Calculated properties

Crystal & Space group & Theory & Remark & Energy of mixing from In2GaAlO6 and Sc2GaAlO6 in the R3 structure [meV/atom] \\
\hline
rhombohedral Sc$_3$InGa$_2$Al$_2$O$_{12}$ & R3 & PW91 & doubtful: it includes the strain energy of another functional's geometry & 2.196 \\